First-principles data

formula	case	theory	remark	result
Si(001)-2×1 with adsorbed H on all spectator sites	band of the Si-H stretch of SiH3 bonded to C (2 modes per cell) at the reacting site after the step Si2H6(g) → SiH3* + SiH3* (at the two atoms of one dimer (bare Si and bare C)), supercell cross-section 2.4 nm²	r²SCAN+rVV10	the product may have lower forms	harmonic wave number of the lowest-energy mode in the band 2191 cm⁻¹; highest harmonic frequency in the band 2213 cm⁻¹; harmonic frequency (E ⊥ surface) 2212 cm⁻¹; harmonic frequency for in-plane polarization 2191 cm⁻¹
hydroxylated m-HfO2(-111) (2.3 terminal OH and 2.3 μ-OH per nm²)	band of the symmetric Hf-O stretch of OH bonded to two Hf (2 modes per cell) at the reacting site before the step O-H* + O-Hf(OH)3* → (O)2Hf(OH)2* + H2O (earlier: HfCl4 binds at O-H and loses Cl as HCl, then H2O replaces the grafted group's Cl with OH, releasing HCl (three times)), supercell cross-section 1.3 nm²	r²SCAN+rVV10	such values missed their lab check in r2SCAN+rVV10; less sure, as it couples to atoms that were held	harmonic wave number of the lowest-energy mode in the band 488 cm⁻¹; highest harmonic frequency in the band 499 cm⁻¹
Ru(0001) (clean)	band of the torsion of CH3 bonded to three Ru (mixed with the rock of CH3 bonded to three Ru; 3 modes per cell) at the reacting site after the step AlMe2* → AlMe* + Me* (earlier: AlMe3 monomer dissociates at its bond to Me), supercell cross-section 1.0 nm²	r²SCAN+rVV10	such values missed their lab check in r2SCAN+rVV10; one Me had left the Al atom beforehand, which the equation doesn't show; the product may have lower forms	harmonic wave number of the lowest-energy mode in the band 468 cm⁻¹; highest harmonic frequency in the band 487 cm⁻¹